compound; system; theory; remark; infrared intensity I⊥ (per cell, field perpendicular to the surface plane) [km/mol]
α-cristobalite SiO2(101) with 4.9 NH2 per nm²; "band of the Si-N stretch of NH2 bonded to Si (mixed with the motion of the slab's own bonds; 4 modes per cell) at the reacting site after the step N-H* + HfCl4 → N-HfCl3* + HCl, 1.6 nm² cell"; r2SCAN+rVV10; "not checked against measurements; one of several forms of this termination; the product may have lower forms"; 61